## single Ti atom adsorbed on a suspended 2H-MoS2 monolayer
r2SCAN+rVV10 results
remark: not checked against measurements
formation enthalpy of the neutral defect relative to hcp Ti: 1.81 eV

## F_Se–V_Se complex with the vacancy across the layer in free-standing monolayer 2H-WSe2
r2SCAN+rVV10 results
remark: not checked against measurements
formation energy for charge state q = 0, with μ_Se from solid Se and the other species referenced to F2 gas: 2.02 eV